First-principles data

Compound & Case & Functional & Remark & Stable charge with the Fermi level at the VBM of amorphous InGa3Zn2O8 [e] & Stable charge with the Fermi level at the CBM of amorphous InGa3Zn2O8 [e] \\
\hline
Zn on Al's site near the interface of amorphous Al2O3 on amorphous InGa3Zn2O8 & 1.5 Å into the amorphous Al2O3 from interface 1, at a site bonded to 4 O & HISS & one site in one model; shallow levels aren't counted & 0.00 & -1 \\